compound, space group, functional, result
Mg3ZnTe4, I-42m, DFT (r2SCAN), density 4.15 g/cm³; energy above competing phases 12 meV/atom; cohesive energy 2.89 eV/atom
Y6BiS4, Cmcm, r2SCAN+rVV10, density 5.62 g/cm³; energy above competing phases 11 meV/atom; cohesive energy 5.61 eV/atom; states at Fermi level 0.61 per eV per atom
Pr₂Rh₅Sn₄, "Fmmm, no. 69", DFT (r2SCAN), density 9.00 g/cm³; energy above competing phases 77 meV/atom; states at Fermi level 0.41 per eV per atom
ZrTi₅C₃, "C2/m, no. 12", DFT (PBEsol), density 5.00 g/cm³; energy above competing phases 68 meV/atom; states at Fermi level 0.67 per eV per atom
RuSeS, "P2₁3, no. 198", DFT (r2SCAN), density 7.21 g/cm³; energy above competing phases 18 meV/atom; cohesive energy 4.51 eV/atom
ZrPt₅Ga, "P4/mmm, no. 123", DFT (r2SCAN), density 16.48 g/cm³; energy above competing phases -27 meV/atom; cohesive energy 6.19 eV/atom; states at Fermi level 0.27 per eV per atom
Ca₁₆SnV₁₅O₄₈, "P1̄, no. 2", r2SCAN+U, density 4.38 g/cm³; energy above competing phases 8 meV/atom
Nb₂₀Ge₁₄C, "P31m, no. 157", DFT (r2SCAN), density 8.40 g/cm³; cohesive energy 5.96 eV/atom; states at Fermi level 0.428 per eV per atom
Sr₂Ca₂P₃, "C2/m, no. 12", r2SCAN+rVV10, density 3.04 g/cm³; energy above competing phases 62 meV/atom; cohesive energy 3.98 eV/atom
Ba2BiSbO6, R-3, r2SCAN+rVV10, density 7.46 g/cm³; energy above competing phases -64 meV/atom; cohesive energy 4.97 eV/atom
HgCo(SeCN)₄, "I4̄, no. 82", r2SCAN+rVV10, density 3.96 g/cm³; energy above competing phases 383 meV/atom; cohesive energy 4.50 eV/atom
Hf15TcO32, Cm, DFT (r2SCAN), density 11.46 g/cm³; energy above competing phases 143 meV/atom; cohesive energy 7.54 eV/atom